DFT results

PuCCl (C2/m, monoclinic) by r2SCAN+rVV10 => bulk interlayer spacing 9.49 Å, shortest interlayer contact 3.61 Å